Simulation summary

1. underdense amorphous InGaZnO4 of density 5.53 g/cm³, In atom (neighbours O at 2.08, 2.09, 2.10, 2.11 and 2.23 Å; nearest metal Zn at 3.12 Å; 4.37 Å from the defect) at an O vacancy holding one H (charge 0; as H on metal; the missing O was bonded to 3 In and 1 Ga; nearest metals Ga at 1.9 Å, In at 2.6 Å, In at 2.6 Å, In at 3.2 Å and Ga at 3.2 Å): HSE06 on r2SCAN geometries (remark: a learned potential made the glass; this form is never the stable one in HSE06) net s spin on the atom (in its PAW sphere) 0.001 electrons, net p spin on the atom (in its PAW sphere) 0.001 electrons, net d spin on the atom (in its PAW sphere) 0.001 electrons
2. amorphous Ga-Zn oxide (Ga:Zn = 1:1), Ga atom (neighbours O at 1.82, 1.84, 1.84 and 1.88 Å; nearest metal Zn at 3.01 Å; 4.8 Å from the defect) at an O vacancy (charge +1; the missing O was bonded to 2 Ga and 1 Zn; nearest metals Ga at 1.8 Å, Zn at 2.2 Å, Ga at 2.9 Å, Zn at 2.9 Å and Ga at 3.2 Å): HSE06 on r2SCAN geometries (remark: a learned potential made the glass; this form is never the stable one in HSE06) net s spin on the atom (in its PAW sphere) 0.002 electrons, net p spin on the atom (in its PAW sphere) 0.003 electrons, net d spin on the atom (in its PAW sphere) 0.001 electrons
3. In-Ga-Zn oxide (amorphous, 1:3:2 metal atomic ratio), In atom (neighbours O at 2.04, 2.10, 2.13 and 2.25 Å; nearest metal Ga at 3.07 Å; 2.04 Å from the defect) at an O vacancy (charge +1; the missing O was bonded to 2 In, 1 Ga and 1 Zn; nearest metals In at 2.0 Å, In at 2.0 Å, Ga at 2.2 Å, Zn at 2.5 Å and Zn at 3.6 Å): HSE06 on r2SCAN geometries (remark: a learned potential made the glass; this form is never the stable one in HSE06) net s spin on the atom (in its PAW sphere) 0.038 electrons, net p spin on the atom (in its PAW sphere) 0.026 electrons, net d spin on the atom (in its PAW sphere) 0.006 electrons
4. In-Ga-Zn oxide (amorphous, 3:1:2 metal atomic ratio), In atom (neighbours O at 2.14, 2.14, 2.18, 2.23, 2.34 and 2.35 Å; nearest metal In at 3.13 Å; 4.42 Å from the defect) at an O vacancy (charge +1; the missing O was bonded to 3 In; nearest metals In at 2.0 Å, In at 2.0 Å, In at 2.2 Å, Ga at 3.5 Å and Zn at 3.7 Å): LAK on r2SCAN geometries (remark: a learned potential made the glass; this form is never the stable one in HSE06) net s spin on the atom (in its PAW sphere) 0.004 electrons, net p spin on the atom (in its PAW sphere) 0.003 electrons, net d spin on the atom (in its PAW sphere) 0.001 electrons
5. In-Ga-Zn oxide (amorphous, 1:3:6 metal atomic ratio), O atom (neighbours Zn at 1.91 Å (which has 4 O), Zn at 1.95 Å (4 O), Zn at 2.08 Å (5 O), In at 2.15 Å (5 O); 4.81 Å from the defect) at interstitial H (charge 0; as H on metal; nearest metals Zn at 1.7 Å, Zn at 1.7 Å, Zn at 2.6 Å, Zn at 3.3 Å and Ga at 3.4 Å): HSE06 on r2SCAN geometries (remark: a learned potential made the glass; the structure isn't a minimum in HSE06; this form is never the stable one in HSE06) net s spin on the atom (in its PAW sphere) 0.003 electrons, net p spin on the atom (in its PAW sphere) 0.091 electrons
6. amorphous indium gallium oxide with an atomic In:Ga ratio of 1:5, Ga atom (neighbours O at 1.87, 1.88 and 1.88 Å; nearest metal Ga at 3.12 Å; 1.55 Å from the defect) with the most spin in its sphere at an O vacancy (charge +1; the missing O was bonded to 3 Ga; nearest metals Ga at 1.5 Å, Ga at 2.4 Å, Ga at 2.7 Å, Ga at 2.8 Å and Ga at 3.1 Å): HSE06 on r2SCAN geometries (remark: a learned potential made the glass; it may ionize in a larger cell; this form is never the stable one in HSE06) net s spin on the atom (in its PAW sphere) 0.185 electrons, net p spin on the atom (in its PAW sphere) 0.104 electrons, net d spin on the atom (in its PAW sphere) 0.003 electrons
7. In-Ga-Zn oxide (amorphous, 2:1:3 metal atomic ratio), O atom (neighbours Ga at 1.93 Å (which has 5 O), Zn at 1.97 Å (4 O), Zn at 2.05 Å (4 O); 2.64 Å from the defect) at interstitial H (charge 0; as H on metal; nearest metals Zn at 1.7 Å, Zn at 1.7 Å, Zn at 2.6 Å, Zn at 2.8 Å and Zn at 3.1 Å): r2SCAN meta-GGA (remark: a learned potential made the glass; this form is never the stable one in HSE06) net s spin on the atom (in its PAW sphere) 0.003 electrons, net p spin on the atom (in its PAW sphere) 0.107 electrons
8. amorphous In-Zn oxide (In:Zn = 1:2), O atom (neighbours In at 2.15 Å (which has 4 O), In at 2.17 Å (5 O), In at 2.23 Å (4 O); 4.99 Å from the defect) with the most spin in its sphere at an O vacancy (charge +1; the missing O was bonded to 2 In and 2 Zn; nearest metals Zn at 2.1 Å, Zn at 2.2 Å, In at 2.3 Å, In at 2.6 Å and Zn at 3.3 Å): HSE06 on r2SCAN geometries (remark: a learned potential made the glass; it may ionize in a larger cell; this form is never the stable one in HSE06) net s spin on the atom (in its PAW sphere) 0.015 electrons, net p spin on the atom (in its PAW sphere) 0.146 electrons